First-principles data

1. Pt(111) (clean surface), reaction C4H7O* → C4H6O + H* at a full inhibitor layer of butanal (bound by butanal → C4H7O* + ½ H2; 5.4 per nm²), slab cell with a surface area of 1.67 nm²: r2SCAN+rVV10 (remark: the reference surface relaxed to a lower form) Bader charge of the reacting Pt atom at the transition state 0.06 e, Bader charge of the reacting H atom at the transition state 0.08 e